First-principles data

wurtzite AlN (space group P63mc), Cd on Al's site, charge 0, spin 1/2, about C3v symmetry, nucleus: Al with 4 N at 1.89 to 1.90 Å, 2.8 Å from the atom with the most spin by HSE06 hybrid DFT (remark: the isotropic part lacks core polarization) => principal ²⁷Al hyperfine coupling of smallest magnitude 5.05 MHz, ²⁷Al principal hyperfine constant Aii (middle in magnitude) 5.05 MHz, largest-magnitude principal value of the ²⁷Al hyperfine tensor 6.08 MHz